Calculated properties

Formula, Symmetry, Case, Method, Remark, Result
diffusion of the pair of substitutional Ta and a vacancy on Ni sites along the Σ5 (310)[001] symmetric tilt grain boundary in CsCl-type NiAl, -, -, DFT-PBEsol, not checked against measurements, "defect segregation energy, E_seg, from the NiAl bulk to the boundary (negative for attraction) -2.16 eV"
amorphous In-Ga-Zn-O (In:Ga:Zn = 5:1:3), -, "O atom (bonded to 2 In and 2 Zn; 3.41 Å from the defect) at an O vacancy (charge +2; the missing O was bonded to 2 In and 2 Zn; nearest metals Zn at 1.8 Å, Zn at 2.0 Å, In at 2.4 Å, In at 2.4 Å and Ga at 3.1 Å)", HSE06 on r2SCAN geometries, such values missed their lab check; a learned potential made the glass; includes a lasting rearrangement of the glass, ¹⁷O C_Q -2.35 MHz
Ge on Hf's site near the interface of amorphous HfO2 on amorphous SiO2, -, "0.1 Å into the amorphous HfO2 from interface 2, at a site bonded to 7 O, Fermi level at the VBM of amorphous HfO2, against Ge and hcp Hf", DFT-r2SCAN, one site in one model; not checked against measurements, "ΔEf, charge state 0 6.61 eV; ΔEf, charge state -1 9.31 eV"
the aqueous cleavage of the Ga-O bond of [Ga(OH)3-OSi(OH)3]⁻ (a cluster model of a silicate of Ga) by H3PO4, -, "3 further explicit waters, etchant at 1 mol/L, a path on which the metal first binds the new group", ωB97M-V/SMD//B3LYP-D4, "this method missed its lab check; includes the metal's uptake of water; the metal may hold too few waters; forms with a further bridge, which can be much lower, were left out", "Gibbs energy change at 25 °C from the separated reactants to the first intermediate (bond uncleaved, metal bearing a new group other than water) -44.6 kJ mol⁻¹; ΔG(separated reactants → product complex) at 25 °C -29.7 kJ mol⁻¹"
gold (Au), "Fm-3m, cubic", "vacancy-assisted Sc migration, occupying the Au lattice site, associated with a missing Au atom", PBEsol on r2SCAN geometries, not checked against measurements, "3D migration barrier 0.95 eV; highest transition-state energy among the impurity hops, referenced to the ground-state impurity–vacancy complex 0.95 eV; solute–vacancy binding energy (positive = attractive) 0.00 eV"
(-111) facet of monoclinic HfO2 hydroxylated to 2.3 terminal and 2.3 bridging OH sites per nm², -, "band of the bend of OH bonded to two Hf (the lower in wavenumber of 2 such; one mode per cell) at the reacting site before the step O-H* + InMe3 → O-InMe2* + CH4, 1.3 nm² supercell", DFT-PBEsol, "not checked against measurements; rough, from few k-points", IR intensity per cell summed over both in-plane directions 150 km/mol
Ru(0001) with a quarter monolayer of atomic oxygen adsorbed at hcp hollows in a (2×2) arrangement, -, "surface Ru atom (bonded to H, O and 9 Ru; 1.2 Å below the adsorbate-free surface's top heavy atom; one of 2 alike) beside reacted SiH2(NEt2)2 (split into C8H20N2Si (on O and Ru) and 2 × H (on Ru)), θ = 0.57 nm⁻²", r2SCAN on r2SCAN+rVV10 geometries, other products may be lower, Bader atomic charge q(Ru) in the electronic ground state 0.16 e; atoms-in-molecules (AIM) charge on Ru with the core vacancy present and its charge counted -0.15 e; difference between the highest and lowest initial-state Ru 3d5/2 shifts of like atoms 0.06 eV
"missing O atom with 2 F atoms added, near the boundary of amorphous HfO2 on amorphous InGaZnO4", -, distance from interface 2 into the amorphous InGaZnO4: 2.0 Å, DFT-HSE06, one site in one model; a nearby site is lower; a lower state of another sort isn't counted; a lower structure may be missing; the defect moves or rebonds away from this site; not checked against measurements, "EB (bound if positive) relative to 2 separate interstitial F atoms at 5.0 Å in a-InGaZnO4, for EF = E_VBM(a-InGaZnO4) 5.15 eV; binding energy relative to 2 separated F interstitials 5.0 Å deep in amorphous InGaZnO4 (positive for binding), with the Fermi level at the a-InGaZnO4 midgap 2.53 eV"
alpha-aluminum(III) oxide, -, "substitutional C on the O site paired with substitutional Zr on the Al site, lowest formation energy configuration for each q", DFT-HSE06, not checked against measurements, relaxation volume in charge state 0 15.5 Å3
Ir, Fm-3m, "F-O pair (F off-centre on a vacant Ir site and O off-centre on a vacant Ir site), 108-site supercell, 2.28 Å apart, on lattice sites 2.72 Å apart, sharing no host neighbours, F beside 2 Ir, O beside 3 Ir", DFT-r2SCAN, "this method missed its lab check on indium's pairs in Cu and Ag; may include binding to the vacancies beside the guests; the interaction reaches far, so further shells and periodic images may matter", binding energy of the complex (positive if association is favoured) 1.489 eV
3C-carborundum, -, "substitutional Al on the Si site paired with H at an interstitial site, polytype 3C, total charge Q = 0, local symmetry Cs", PBEsol at r2SCAN's lattice, -, H-C bond distance at the defect site 1.128 Å; Al-H bond distance at the defect site 1.715 Å
beta-Ga2O3, C2/m, "V on Ga's site, octahedral Ga site, charge +2, no free-carrier scattering, 1e20 defects/cm³, averaged over directions", PBEsol (partly with r2SCAN force constants) + T-matrix and Boltzmann transport, the same calculation in r2SCAN missed its lab check on dopants that give free carriers; the defect's scattering is probably a little low; the change in the bonds probably reaches beyond the atoms calculated, LTC at 300 K with the defect modelled solely by changes in interatomic force constants 13.5 W/m-K
isolated neutral Hf–Hg atom pair, -, lowest electronic state identified, scalar-relativistic r2SCAN, -, energy spacing of the two most stable electronic configurations identified at an interatomic distance of 1.6 Å 0.63 eV; energy spacing of the two most stable electronic configurations identified at an interatomic distance of 1.8 Å 0.26 eV; energy spacing of the two most stable electronic configurations identified at an interatomic distance of 2.2 Å 0.16 eV; energy spacing of the two most stable electronic configurations identified at an interatomic distance of 2.4 Å 0.26 eV; energy spacing of the two most stable electronic configurations identified at an interatomic distance of 2.6 Å 0.19 eV; energy spacing of the two most stable electronic configurations identified at an interatomic distance of 2.8 Å 0.13 eV
In-Ga-O in the amorphous phase (In:Ga at. ratio 2:1), -, "In atom (bonded to 6 O; to 5 O without the defect; 2.73 Å from the defect) at an O vacancy holding two H (charge +2; as one H on metal and a hydroxyl; the missing O was bonded to 2 In and 2 Ga; nearest metals Ga at 1.9 Å, In at 2.2 Å, In at 2.3 Å, Ga at 3.3 Å and Ga at 3.5 Å)", HSE06 on r2SCAN geometries, "such values missed their lab check, which had only other elements; a learned potential made the glass; the sign means little, as η is near 1", nuclear quadrupole interaction constant C_Q(¹¹⁵In) -185 MHz
"interfacial As dangling bond backed by three Ga, with F added, in HfO2/GaAs(110)", -, "lower GaAs (110) face against HfO2, interface 2, 1.1 Å into GaAs", TASK, one site in one model; a lower structure may be missing; the passivant doesn't stay bonded at the defect; the defect moves or rebonds away from this site; its depth differs with its charge; the same calculation in HSE06 missed its lab check, -1/-2 CTL relative to the GaAs VBM 0.28 eV
a-InGaZnO4 cooled at a rate of 3 × 10¹² K/s, -, "O atom (neighbours Ga at 1.82 Å (which has 4 O), Zn at 1.98 Å (4 O), Zn at 2.02 Å (5 O), Zn at 2.11 Å (5 O)), undefected host, quenched structure no. 6, broadening width 1 eV, energies corrected to reproduce the experimental peak in ZnO", r2SCAN with half a core hole, not checked against measurements; a learned potential made the glass, O K-edge absorption cross section at the 1st of 2 peaks 0.78 Mb; oxygen K-edge photoabsorption cross section at peak 2 of 2 1.18 Mb